{"compound": "rock-salt PbSe", "space_group": "Fm3̄m", "method": "HSE06 with spin-orbit coupling", "separation of the Weyl points nearest the Fermi level by HSE06 [Å⁻¹]": 0.00, "log10 of the conduction electrons per cm³ at 300 K by HSE06": 16.9}
{"compound": "1T-HfTe₂", "method": "HSE06 with spin-orbit coupling", "separation of the Weyl points nearest the Fermi level by HSE06 [Å⁻¹]": 0.00, "log10 of the conduction electrons per cm³ at 300 K by HSE06": 20.3}